Computed values

Ge$_{2}$SbAuTe$_{5}$(11$\bar{2}$0) [P3m1], film thickness 8.5 Å
functional: PET-OMAD-S (machine-learned potential)
E$_{surf}$: 0.38 J/m^2

tin bismuth selenide Sn$_{4}$Bi$_{2}$Se$_{7}$ [C2/m], Sb on the Sn site (site 2 of 2), Sb doping level: 25%
functional: LDA (VWN)
remark: doubtful
electronic DOS in a window of about ±0.4 eV centered on the Fermi energy: 0.253 states/eV per atom

ordered PbZr$_{0.5}$Ti$_{0.5}$O$_{3}$ [Amm2]
functional: LDA
effective mass of electrons: 0.31 m0

hcp Ag [P63/mmc], (0001) surface, 7.2 Å film
functional: PBE
electron work function: 4.51 eV
experiment: Ag (phase not stated): work function 4.26 eV (relatively uncertain, photoemission)

ordered In$_{0.4}$Al$_{0.6}$P [Imm2]
functional: PBEsol
total (electronic + ionic) dielectric constant: 11.8

In2GaSb3 [Imm2], (010) surface, 20.7 Å film
functional: PBE
ionization energy: 4.42 eV

BiSbSeTe2 [Cm], neutral Sb vacancy (next to 3 Se and 3 Te), 30-atom cell, from the pure elements
functional: MACE-MPA-0+D3(BJ) (machine-learned potential)
ΔE$_{f}$: 1.23 eV

Ti4GaAlC2 [P-6m2]
functional: PBE
electronic DOS in a window of about ±0.4 eV centered on the Fermi energy: 0.396 states/eV per atom

tantalum vanadium oxide TaVO$_{5}$ [P2$_{1}$/m], (010) slab, film thickness 7.4 Å
functional: HSE06
ionization energy: 7.68 eV

IrCoCu2Al4 [Cmm2, orthorhombic], neutral vacancy on the cobalt sublattice, 32-atom supercell
functional: r2SCAN
electronic DOS in a window of about ±0.4 eV centered on the Fermi energy: 0.171 states/eV per atom

potassium gold antimonide K$_{5}$AuSb$_{2}$ [R$\bar{3}$m], (10$\bar{1}$0) slab, film thickness 6.9 Å
functional: PBE
average nearest-neighbour interatomic distance: 3.124 Å
distance between the top and bottom atomic planes of the slab: 8.414 Å
smallest interatomic separation: 2.585 Å

RuNiSi [Pm], Al substituting for Ni (site 4 of 4), 1 in 8
functional: PBEsol
substitutional energy: -0.02 eV

ThGeSe [I4/mmm]
functional: AM05
remark: doubtful
electronic DOS in a window of about ±0.4 eV centered on the Fermi energy: 0.214 states/eV per atom

cobalt nickel sulfide CoNi$_{2}$S$_{4}$ [Fddd], Fe on the Co site, 1/4 substitution
functional: RPBE
remark: doubtful
electronic DOS in a window of about ±0.4 eV centered on the Fermi energy: 0.511 states/eV per atom

NaYS2 [R-3m], (11-20) surface, 7.9 Å film
functional: HSE06@PBE
ionization energy: 5.67 eV

WHfSe2Te2 [P-6m2], Bi substituting for Te, 1 in 8
functional: LDA
remark: doubtful: the cells may differ in a second way, such as a distortion that only some of them made, so their differences needn't come from the stated change
electronic DOS in a window of about ±0.4 eV centered on the Fermi energy: 0.461 states/eV per atom

ordered Cs$_{0.5}$Rb$_{0.5}$GeCl$_{3}$ [Pm]
functional: PBE
remark: doubtful
hole effective mass (harmonic mean over directions): 2.171 m0

titanium carbide Ti$_{2}$C [Fd$\bar{3}$m], neutral C self-interstitial, 24-atom supercell, C-rich conditions
functional: PBEsol
ΔE$_{f}$: -1.95 eV

NbHf$_{2}$CN$_{2}$ [P3m1], neutral Nb vacancy, 24-site supercell
functional: r2SCAN
electronic DOS in a window of about ±0.4 eV centered on the Fermi energy: 0.170 states/eV per atom

Mo4S5Se3 [P3m1], Fe substituting for Mo (site 3 of 4), 25% Fe
functional: rSCAN
remark: doubtful: the moment doesn't fit the electron count, so bands are partly filled on this k-mesh
total magnetic moment per cell: 2.181 μ_B
largest local spin magnetic moment μ$_{spin}$: 2.312 μ_B

Zr4Nb2C3N3 [P-3m1], P substituting for C (next to 6 Zr), 11.1% P
functional: optB86b-vdW
electronic DOS in a window of about ±0.4 eV centered on the Fermi energy: 0.303 states/eV per atom

BiSbTe$_{3}$ [P2$_{1}$/m], atomically thin sheet, number of layers: 1
functional: r2SCAN
electron affinity: 4.16 eV

yttrium indium nitride Y$_{2}$InN$_{3}$ [I4/mmm], Cd on the In site, 1/5 substitution
functional: MACE-MPA-0 (machine-learned potential)
substitutional energy: 0.65 eV

Se$_{2}$SiO$_{6}$ [P2$_{1}$/c]
functional: SevenNet-l3i5 (machine-learned potential)
min. optical phonon freq. at Γ (imag. as negative): 77.99 cm⁻¹